Compound	Method	Shortest distance to an Rh atom at the transition state of the lowest-barrier hop [Å]	Adatom height at the transition state of the easiest hop, relative to the clean surface's outermost atom [Å]	q_Bader at the saddle point of the easiest hop [e]	Hirshfeld spin moment (absolute value) of the diffusing adatom at the top of the lowest hopping barrier [Bohr magnetons]
Ta adatom on Rh(110)	GGA-PBEsol	2.35	0.97	1.10	0.00